Calculated properties

GGA-PBEsol predicts that the band of the antisymmetric C-H stretch of CH3 bonded to N (the higher in wavenumber of 2 such; one mode per cell) at the reacting site after the step SiMe3(NMe2) → SiMe3* + NMe2* on clean monoclinic ZrO₂(1̄11) surface (slab model with a cell area of 1.3 nm²) (remark: the product may have lower forms) has a mean length of the stretching bonds of 1.105 Å.
rev-vdW-DF2 gives ZrSSe (Se-Zr-S from the top) on ZrS₂ in the AbC BcA stacking (atomic planes listed from the bottom, A/B/C for anions, layers strained to share one in-plane unit cell) (remark: not checked against measurements) a valence band maximum relative to the vacuum above of -5.945 eV and a conduction band minimum relative to the vacuum above of -5.583 eV.
r²SCAN on r²SCAN+rVV10 geometries predicts that one H2 molecule in non-crystalline As₂Se₃ (guest in the most stable position of one cell, its centre 2.9 Å from the nearest atom of the empty glass, nearest guest–host pair H–Se at 2.87 Å) (remark: not checked against measurements; a learned potential made the glass) has a solution energy (from the free gas, negative if bound) of 0.04 eV.
r²SCAN on HSE06 geometries predicts that the Al-Al pair (Al_Si–Al_Si) in zircon-type ZrSiO₄ (charge -1, spin 1/2, about Cs symmetry, nucleus: Zr with 8 O at 2.08 to 2.32 Å, 2.22 Å from the atom with the most spin) (remark: this charge is never the stable one; the isotropic part lacks core polarization; in a test radical the isotropic part was over 25% off the all-electron value) has an axial ⁹¹Zr hyperfine coupling b (A∥ = a + 2b) of 0.47 MHz.
HSE06 on r²SCAN geometries predicts that a Ga atom (bonded to 4 O at 1.80 to 1.85 Å) in amorphous In-Ga-Zn oxide (In:Ga:Zn = 2:3:1) (defect-free, quenched sample 4) (remark: such values missed their lab check; a learned potential made the glass) has a quadrupole coupling C_Q of ⁷¹Ga of -10.4 MHz.
r²SCAN+rVV10 predicts that one vanadium atom on free-standing monolayer 1H-MoTe₂ with one molybdenum vacancy (as adsorbed, periodic sheet model with 62 atoms) has a highest filled level relative to the vacuum (on the atom's side) of -4.52 eV and a lowest empty level relative to the vacuum (on the atom's side) of -4.13 eV.
r²SCAN on r²SCAN+rVV10 geometries predicts that a surface Co atom (bonded to H and 9 Co, and to C of the adsorbate; 0.1 Å above the adsorbate-free surface's top heavy atom) beside intact adsorbed AlMe2Cl on bare Co(0001) (coverage 1.19 per nm²) (remark: partly dissociated, with a bond stretched by over 18%; at best metastable, as a reacted form is lower) has a Bader charge of Co (ground state) of 0.07 e, a Bader charge of Co (with the core hole, counting its charge) of -0.03 e, a local spin moment of Co (ground state) of 1.78 μB and a local spin moment of Co (with the core hole) of 0.49 μB.
HISS gives N on O's site with added H near the interface of amorphous Al2O3 on amorphous InGaZn4O7 (2.2 Å into the amorphous InGaZn4O7 from interface 1) (remark: one site in one model; a metastable level in HSE06; the glass itself may hold the carrier; the passivant doesn't stay bonded at the defect; its depth differs with its charge; the same calculation in HSE06 missed its lab check) a transition level above valence band of amorphous InGaZn4O7 (+2/+1) of 0.91 eV.
transition-state theory on r²SCAN+rVV10 predicts that one adsorbed Os atom at a B-type step (triangular, {111}-like step face) on Os(0001) (remark: this method missed its lab check on barriers; the prefactor is assumed, and may be tenfold off) has a rate per path of descending the step by exchange (25 °C) of 0.066 s⁻¹, a rate per path of descending the step by exchange (100 °C) of 38 s⁻¹, a rate per path of descending the step by exchange (250 °C) of 54000 s⁻¹ and a rate per path of descending the step by exchange (400 °C) of 3e+06 s⁻¹.
G0W0@ωB97X-D3(BJ)//ωB97X-D3(BJ) gives gaseous IrCp(NH3) (name: ammine(cyclopentadienyl)iridium) (remark: not checked against measurements) a binding energy of occupied level 13 (counted from the highest, with levels of like energy grouped) of 13.4 eV, a binding energy of occupied level 14 (counted from the highest, with levels of like energy grouped) of 14.2 eV, a binding energy of occupied level 15 (counted from the highest, with levels of like energy grouped) of 17.1 eV, a binding energy of occupied level 16 (counted from the highest, with levels of like energy grouped) of 17.6 eV, a binding energy of occupied level 17 (counted from the highest, with levels of like energy grouped) of 17.9 eV and a binding energy of occupied level 18 (counted from the highest, with levels of like energy grouped) of 22.0 eV.
r²SCAN molecular dynamics gives the recoil ejection of H from the surface of α-cristobalite SiO2(101) with 4.9 single silanols per nm², then modified (added HCl: 3.7 per nm²) (kick along the outward normal to the H atom and not to its ligands, which has 1 H-Cl bond to the surface or its ligands and lies 0.40 Å below the highest atom, 1.63 nm² cell at 0 K) (remark: not checked against measurements) a threshold recoil energy of 5.96 eV and a ratio of the threshold recoil energy to the frozen-atom removal energy of 1.35.
LC-ωPBE-D3(BJ)/SMD//B3LYP-D4 with no outer waters gives the aqueous conversion of [Hf(C7H5O2)(OH)3(H2O)2] (distorted pentagonal bipyramidal, singlet, ligand bound by 2 carboxyl O) to [Hf(C7H5O2)(OH)3(H2O)] (octahedral, singlet, ligand bound by 2 carboxyl O) (balanced by liquid water; ligand, in any protonation state: benzoate) (remark: not checked against measurements) a standard Gibbs energy change at 25 °C of -11.1 kJ/mol.
r²SCAN+rVV10//rev-vdW-DF2 predicts that the reaction RuCp2* → Ru(Cp)* + (Cp)* on Ru(10-15) precovered with 8.9 CO per nm² (periodic surface cell of 1.69 square nanometres) (remark: the same calculation in rev-vdW-DF2 missed its lab check on clean surfaces' barriers; the saddle has no imaginary mode on a rigid slab; any barrier to entering the layer is left out) has an energy of the transition state relative to the gas-phase reactant of -1.31 eV.
RPBE on rescaled PBEsol geometries predicts that the solute Sb on the (111) surface of Cu (space group Fm-3m) (unreconstructed, with the A step (close-packed, with a square microfacet), on the vicinal (557) surface with terraces 12.4 Å wide, one Sb per 7.6 Å of step) (remark: the same calculation in r2SCAN+rVV10 missed its lab check) has a binding energy to the step (from its best terrace site to its best step site, positive if it gathers at steps) of 0.37 eV, a change in the step energy per length (on moving the Sb from the terrace to the step) of -47 meV/Å, a log10 of the ratio of its best step site's occupancy to its best terrace site's (dilute Boltzmann estimate at 25 °C) of 6.2, a log10 of the ratio of its best step site's occupancy to its best terrace site's (dilute Boltzmann estimate at 200 °C) of 3.9 and a log10 of the ratio of its best step site's occupancy to its best terrace site's (dilute Boltzmann estimate at 400 °C) of 2.8.
rev-vdW-DF2 gives the reaction Si2H6* → SiH3SiH2* + H* on Si/Ti-terminated Ti5Si3(0001) (remark: the program warned about an electronic state; the barrier may be too low, as DFT didn't follow the whole path; it probably has a faster way to split) a Si-H distance in the transition state (breaking bond) of 1.96 Å, a magnitude of the transition state's imaginary frequency (rigid slab) of 375 cm-1, a net Bader charge on the adsorbate in the transition state of -1.03 e and a zero-point correction to the forward barrier of -0.04 eV.
harmonic transition-state theory on optB88-vdW//rev-vdW-DF2 predicts that the reaction Cu(iPr-amd)* + H* → Cu* + HiPr-amd* on Al/Cu-terminated η2-CuAl(001) (axes b < c < a) (HiPr-amd: N,N'-diisopropylacetamidine, iPr-amd: N,N'-diisopropylacetamidinate) (remark: the same calculation in rev-vdW-DF2 missed its lab check on barriers) has a log10 of the forward rate constant in s⁻¹ (200 °C, per site at unit coverages) of -2.6, a log10 of the forward rate constant in s⁻¹ (300 °C, per site at unit coverages) of 0.1, a log10 of the forward rate constant in s⁻¹ (400 °C, per site at unit coverages) of 2.0 and a log10 of the backward rate constant in s⁻¹ (300 °C, per site at unit coverages) of 3.5.
rev-vdW-DF2 predicts that an ordered monolayer of the sulfonic acid C12H26O3S (R-SO3H → RSO3* + ½ H2, R = dodecyl) on clean RuAl(110) surface (coverage 3.99 molecules nm⁻², 1 per surface cell) (remark: r2SCAN+rVV10's magnetism here may be an artefact) has a number of gauche bonds in the tails of 0 per cell, a mean number of bonds to the surface of 3 per molecule, a bond length from the molecule's O to the surface's Al of 1.98 Å and a mean bond length from the molecule's O to the surface's Ru of 2.30 Å.
r²SCAN gives As substituting for Si at the Σ3 (112)[1-10] symmetric tilt grain boundary in diamond-cubic Si (Si-site substitution at 0.5 Å from the boundary plane, charge 0, 1.45 nm² per solute atom) (remark: not checked against measurements; a carrier is delocalized, so it depends on the cell's size) a segregation energy from a substitutional site in bulk Si (negative if bound) of -0.10 eV.
HSE06 on r²SCAN geometries gives an O vacancy with one H 3.4 Å away (charge 0; as H on metal; the missing O was bonded to 2 In and 1 Ga; the metals nearest to the vacant site are In at 2.0 Å, In at 2.1 Å, In at 3.4 Å, In at 3.5 Å and In at 3.7 Å) in amorphous In-Ga-O with In:Ga = 3:1 (remark: not checked against measurements; a learned potential made the glass; this form is never the stable one in HSE06) a standard deviation of the whole ESR pattern from In, Ga and H hyperfine splittings of 316.3 mT, a standard deviation of the whole ESR pattern from In, Ga and H hyperfine splittings (without the nucleus that adds most) of 153.3 mT and a participation ratio of the spin (as a share of a cell of about 180 atoms) of 0.037.
DFT-LDA predicts that Sn-doped SrHfO₃ perovskite (4 Sn replacing Hf per 8 f.u.) (single SQS cell, stress σ = 0, SG P1̄, pseudocubic setting with a ≤ b ≤ c) (remark: the same calculation in PBEsol on the r2SCAN+rVV10 structure missed its lab check) has an optical permittivity along a of 4.32, an optical permittivity along b of 4.35 and an optical permittivity along c of 4.35.
DD-PBE0 on HSE06 geometries predicts that the Ca-F pair (Ca_Y–F_O) in cubic yttrium oxide (charge -1, spin 1/2, on the Y site with 6 O at a mean 2.28 Å, about C1 symmetry, nucleus: O with 4 Y at 2.21 to 2.30 Å, 4.55 Å from the atom with the most spin) (remark: the sign means little, as η is near 1) has a quadrupole coupling eQVzz/h of ¹⁷O of -1.08 MHz.
HSE gives Nb on the Ta site in ferroelectric lithium tantalate (space group R3c) (remark: a charge may not be stable; a further charge may be stable) a lowest stable charge of -2 e.
HSE predicts that the C-In pair (C_Ge–In_Ge) in α-germanium (ground-state configuration in each charge state) has a relaxation volume (charge -1, Fermi level at the valence band top) of -17.0 Å³, a relaxation volume (charge -1, Fermi level at the conduction band bottom) of -25.1 Å³, a slope of the formation energy with tensile biaxial strain in the (001) plane (charge -1, Fermi level at the valence band top) of 100 meV/%, a slope of the formation energy with tensile strain under uniaxial stress along [110] (charge -1, Fermi level at the valence band top, minimum over orientations) of 42 meV/% and a slope of the formation energy with tensile strain under uniaxial stress along [110] (charge -1, Fermi level at the valence band top, maximum over orientations) of 56 meV/%.
HISS gives the S-H pair (S_N–Hᵢ) in α-gallium nitride (spin-polarized, total moment 0 μB at charge state +2 and 1 μB at charge state +1) (remark: one charge is never the lowest (negative U); the pair isn't bound at some charges; from an extrapolated curve; such values missed their lab check) a relaxation energy (charge +1, from the geometry of charge +2) of 0.99 eV and a Huang Rhys factor (charge +1, from the geometry of charge +2) of 25.